Calculations on Ca-site Na (Na_{Ca}) in cubic Laves phase CaPt₂ (1 in every 8 substituted) with DFT-PBE yield a lattice constant a of 7.697 angstrom, a doped-site bond distance d_avg, averaged over the 16 nearest neighbours of 3.215 angstrom and a change in average atomic volume of -0.503 %.